When an isolated Mo impurity in beta-divanadium nitride is calculated with r2SCAN, the enthalpy of solution of Mo substituting for V is 0.64 eV, the V-site substitutional solution enthalpy of Mo at solute saturation is 0.64 eV, the relaxation volume of Mo on the V site is 3.0 Å³ and the solute–vacancy binding energy of Mo substituting for V is 0.51 eV.